Simulation summary

Within DFT (r2SCAN), the (110) face of SrZrPd2 (P4/mmm) (7.2 Å thick film) is found to have a mean distance to the nearest neighbour of 2.847 Å, a distance between the film's outermost nuclei of 5.836 Å and a shortest distance between two atoms of 2.671 Å.